indium gallium zinc oxide in R3m, Nb-for-Ga substitution, modeled as ordered, charge state q = +2 by GGA-PBEsol (remark: its small supercell probably lowers the symmetry) => distance from Nb to O (the 3 nearest O) 1.88 Å, stretching force constant between Nb and O (the 3 nearest O) 18.4 eV/Å², distance from Nb to O (the 4th to 5th nearest O) 1.98 Å, stretching force constant between Nb and O (the 4th to 5th nearest O) 8.0 eV/Å²
MgO in Fm-3m, Nb on Mg's site, charge +3 by HSE06 => distance from Nb to O (the 6 nearest O) 1.98 Å, stretching force constant between Nb and O (the 6 nearest O) 7.6 eV/Å²
corundum (alumina), Nb-for-Al substitution, q = -1, 3 unpaired spins by HSE06 => distance from Nb to O (the 3 nearest O) 2.10 Å, stretching force constant between Nb and O (the 3 nearest O) 12.7 eV/Å², distance from Nb to O (the 4th to 6th nearest O) 2.16 Å, stretching force constant between Nb and O (the 4th to 6th nearest O) 9.2 eV/Å²